First-principles data

Crystal & Space group & Theory & Result \\
\hline
SnSrO$_2$ & P2$_1$/c & PBEsol & average nearest-neighbor distance around Sr (CN = 6) 2.644 Å \\
Hg$_4$Ca$_3$Sr$_2$Ba & Pm & PBEsol & average nearest-neighbor distance around Sr (CN = 6) 3.379 Å; average nearest-neighbor distance around Ba (CN = 6) 3.485 Å \\
MgSrO$_4$ & P2$_1$/c & PBEsol & average nearest-neighbor distance around Sr (CN = 6) 2.519 Å \\